Simulation summary

With r2SCAN, we obtain for KErSi2O6 (C2/c, no. 15) a calculated density of 4.60 g/cc and an energy above the convex hull of competing phases of 2 meV per atom.
With HSE06, we obtain for LaBiAl2O6 (Pmc21) an enthalpy of formation of -2.8 eV per atom.
With r2SCAN, we obtain for KNa3Nb2SbAsO12 (C2/m, no. 12) a modulus of rigidity of 82 GPa and a Young's modulus of elasticity of 203 GPa.
With r²SCAN+rVV10, we obtain for Sr4Hf3Si(BO3)8 (R-3) an incompressibility of 120 GPa.
With r²SCAN+D4, we obtain for GaWTe3 (P3, no. 143) a calculated energy band gap of 1.0 eV.
With PBEsol, we obtain for LuPtSn (P-62m) a net magnetic moment μ of 0.0 μB per atom.
Calculations on the (20-1) facet of PaOI3 (C2/m, no. 12) with r²SCAN+rVV10 yield an E_vac − E_VBM of 6.3 eV.
Calculations on CuW2O6 (R32, no. 155) with r2SCAN yield a volume of 12 Å^3/atom.
Calculations on Sr3SnSe4 (I-43m) with G0W0 from r²SCAN (with r²SCAN's spin-orbit coupling added) yield a calculated direct bandgap E_g,dir (G0W0 with SOC) of 3.20 eV and a calculated offset of the smallest direct gap above the band gap in G0W0 with SOC of 0.00 eV.
With r²SCAN+rVV10, we obtain for BaPbS2 (R-3m, no. 166) an electron effective mass in the lightest direction of 0.26 m_0, an electron effective mass in the heaviest direction of 0.84 m_0, an interband spacing to the next-higher band at the electron band edge of 1.33 eV, a smallest vertical gap to the next band up among states near the conduction band edge of 1.26 eV, a magnitude of the exchange splitting of the conduction band edge of 0.00 eV and a hole effective mass in the lightest direction of 0.59 m_0.
Calculations on the (001) facet of Sc2HfPt3SnSb2 (P-4m2, no. 115) with r²SCAN+rVV10 yield a χ (semilocal DFT) of 3.42 eV and a semi-local DFT ionization potential (IP) of 4.21 eV.
Calculations on NaZrAl4Si (P4/nmm, no. 129) (spin-unpolarized) with r²SCAN+rVV10 yield a volume of 19 Å^3/atom.